DFT results

1. Ca₄TiSiO₈ (space group Cmmm): rigid-ion Morse (force field) (remark: doubtful: the cell and its end members may not have kept one structure) mixing energy relative to Ca₂SiO₄ and Ca₂TiO₄ in the I4/mmm structure 0.600 meV atom⁻¹